beta-cristobalite-like CO2; r²SCAN+D3(BJ); calculated direct band gap 8.907 eV